Computed values

Calculations on α-Li$_{2}$O with DFT-PBEsol yield an ε(0) of 7. In experiments on it, the static permittivity is 8.8 (polycrystal, 298 K).